a mean-field microkinetic model on r2SCAN+rVV10//rev-vdW-DF2 (worse than guessing on published processes) gives thermal AB-cycle ALD of NiAl (A = NiCl₂, B = Al(C₂H₅)₃) on Al-terminated NiAl(100) (doses: 10 Pa for 2 s then 100 Pa for 10 s, with 5 s purges) (remark: this model missed its lab check; depends on steps whose barriers are unknown; growth may be false or begin too cold, as the functionals may put it too far downhill; growth from the precursor alone may be false; the cycles deposit an excess of the co-reactant's metal, off the film's composition; the amount may depend on the film's assumed reach; the co-reactant alone keeps depositing its own metal) a net Al growth per cycle (200 °C) of 400 atoms/nm² and a net Ni growth per cycle (200 °C) of 24 atoms/nm².
a mean-field microkinetic model on optB88-vdW//rev-vdW-DF2 (worse than guessing on published processes) gives thermal ALD of Ni2Al3 on Al-terminated Ni2Al3(10-11) from Ni(PF3)4, then Al(CH3)2Cl, then H2 (doses: 10 Pa for 2 s then 100 Pa for 10 s then 100 Pa for 10 s, with 5 s purges) (remark: this model missed its lab check; saturation is unsure, as dense layers rebuild the surface; no growth of Ni2Al3, with solid C favoured; that may be false, as this functional puts deposition too far uphill; the co-reactant alone keeps depositing its own metal) a net Al growth per cycle (400 °C) of 0.00 atoms/nm² and a net Ni growth per cycle (400 °C) of 0.00 atoms/nm².